At the LDA + Kubo-Greenwood on PBEsol geometries level, randomly distributed Al vacancies in tetragonal Ru2Al3 (I4/mmm) (12.0 defects per 100 lattice sites, i.e. 20% of the Al sublattice, static lattice, directionally averaged) (remark: not checked against measurements; the lattice partly rebuilt itself on relaxing; a cell changed shape, which a film might not allow; not fully relaxed) shows a ρ0 of 184 micro-ohm cm and a residual resistivity per unit defect concentration of 15 μΩ cm per % of sites.

According to r2SCAN + Kubo-Greenwood on PBEsol geometries, randomly distributed substitutional Ru on Si sites in orthorhombic Ru2Si (Pnma) (6.2 defects per 100 lattice sites, i.e. 19% of the Si sublattice, static lattice, directionally averaged) (remark: not checked against measurements) has a ρ0 of 143 micro-ohm cm and a residual resistivity per unit defect concentration of 23 μΩ cm per % of sites.

At the PBEsol + Kubo-Greenwood level, randomly distributed N interstitials in orthorhombic titanium disilicide (Fddd) (c = 6.2/100 per lattice site, no phonons, direction-averaged) (remark: not checked against measurements) shows a ρ0 of 97.6 micro-ohm cm and a residual resistivity per unit defect concentration of 16 μΩ cm per % of sites.

At the LDA + Kubo-Greenwood on PBEsol geometries level, randomly placed Zr atoms on Si sites in ZrSi2 (Cmcm) (5.9 per 100 lattice sites, or 9% of the Si sites, atoms at rest, averaged over directions) (remark: not checked against measurements; the lattice partly rebuilt itself on relaxing) shows a ρ0 of 186 micro-ohm cm and a residual resistivity per unit defect concentration of 32 μΩ cm per % of sites.

According to r2SCAN + Kubo-Greenwood on PBEsol geometries, randomly placed Si atoms on Ta sites in TaN (P-6m2) (11.8 per 100 lattice sites, or 24% of the Ta sites, atoms at rest, averaged over directions) (remark: not checked against measurements; over 15% unsure, as the sampled cells differ; unreliable and perhaps mostly an artifact, as the method gives even the perfect crystal a sizable resistivity; the host has few or slow carriers, so it may be off severalfold; many defects may have changed form on relaxing) has a ρ0 of 606 micro-ohm cm and a residual resistivity per unit defect concentration of 52 μΩ cm per % of sites.

At the r2SCAN + Kubo-Greenwood on PBEsol geometries level, randomly distributed Hf vacancies in orthorhombic hafnium disilicide (Cmcm) (5.9 defects per 100 lattice sites, i.e. 18% of the Hf sublattice, static lattice, directionally averaged) (remark: not checked against measurements) shows a ρ0 of 129 micro-ohm cm and a residual resistivity per unit defect concentration of 22 μΩ cm per % of sites.

According to LDA + Kubo-Greenwood on PBEsol geometries, randomly distributed Pt vacancies in orthorhombic platinum silicide (Pnma) (3.0 defects per 100 lattice sites, i.e. 6% of the Pt sublattice, static lattice, directionally averaged) (remark: not checked against measurements; the perfect host distorts too; part may come from the host's own distortion) has a ρ0 of 86.6 micro-ohm cm and a residual resistivity per unit defect concentration of 29 μΩ cm per % of sites.

According to LDA + Kubo-Greenwood on PBEsol geometries, randomly distributed N vacancies in cubic zirconium mononitride (Fm-3m) (12.0 defects per 100 lattice sites, i.e. 24% of the N sublattice, static lattice, directionally averaged) (remark: not checked against measurements) has a ρ0 of 135 micro-ohm cm and a residual resistivity per unit defect concentration of 11 μΩ cm per % of sites.